Computed values

According to r2SCAN meta-GGA, TaSi₂AsP₃ (space group #62) has a formation energy from the elements of -0.30 eV per atom.
According to r2SCAN meta-GGA, KY₂Th₆Al₁₄Te₂ (space group #166) has a ρ of 5.91 g/cc, a formation energy with respect to competing phases of 45 meV/atom and a N(EF) of 0.37 per eV per atom.
According to r2SCAN meta-GGA, the (310) facet of InAl₂P₃ (space group #36) has a γ_surf of 0.82 J/m^2.
According to the study of a defect in DD-RSH-CAM (with r²SCAN+rVV10's lattice and size correction), Te vacancy in CdSiTe3 (space group I-42d) has a depth of the defect donor level below the conduction band edge (DD-RSH-CAM functional) of 1.62 eV.
According to r2SCAN meta-GGA, Ba₄Mo₃O₁₂(AsO₄) (space group #5) (remark: the magnetic order is undecided) has a net magnetization of 0.04 Bohr magnetons per atom.
At the r²SCAN+rVV10 level, AsTe₃ (space group #147) shows a volume per atom of 33.4 Å^3/atom.
According to r²SCAN+rVV10, the (110) facet of cubic SrTiO₃ has a γ_surf of 1.46 J/m^2.
According to r²SCAN+U, Li₃FeO₄ (space group #217) has a largest local moment of 2.49 μB, a Js of 0.00 T and an energy gain of the FM state over the most stable alternative spin configuration of -10 meV per magnetic atom.
According to r2SCAN meta-GGA, the (111) facet of Zr₂CoRu (space group #225) has an E_vac − EF of 3.36 eV.
At the r2SCAN meta-GGA level, SrY3Zn2Si2Sb2 (space group R-3m) shows a volume per atom of 24.8 Å^3/atom.
According to r2SCAN meta-GGA, ordered AgSe₀.₅S₀.₅ (space group #122) has a net magnetization of 0.00 Bohr magnetons per atom.
At the r2SCAN meta-GGA level, the (001) facet of Ca₂ScAlO₅ (space group #62) shows a γ_surf of 1.35 J/m^2.
At the HSE06 hybrid DFT level, YSc3O6 (space group P21/m) shows a calculated band gap of 4.27 eV.
According to r2SCAN meta-GGA, LaCu₂Al₁₀ (space group #69) has a G of 43 GPa and a Young's modulus of 112 GPa.
According to r2SCAN meta-GGA, Sr₂La₂Sc₆Ru₂Sn₄N (space group #123) has a formation energy from the elements of -0.92 eV per atom.
According to r2SCAN meta-GGA, Hg₂GeO₄ (space group #70) has a ρ of 8.60 g/cc, a formation energy with respect to competing phases of 2 meV/atom and an E_coh per atom of 3.32 eV per atom.